Task: estimate the r2SCAN molecular dynamics result for the recoil ejection of In from the surface of uncovered In0.5Ga0.5As(110) substrate (single trajectory, In bonded to 3 As atoms of the slab and 0.71 Å lower than the highest atom, given 6.059 eV of kinetic energy along the outward normal, 1.46 nm² supercell, T = 0 K).
Answer: kinetic energy of In along the surface normal at t = 16.68 fs 5.51 eV, kinetic energy of In along the surface normal at t = 35.16 fs 4.44 eV, kinetic energy of In along the surface normal at t = 52.34 fs 3.60 eV, kinetic energy of In along the surface normal at t = 74.9 fs 3.16 eV, kinetic energy of In along the surface normal at t = 98.77 fs 2.81 eV and kinetic energy of In along the surface normal at t = 119.97 fs 2.44 eV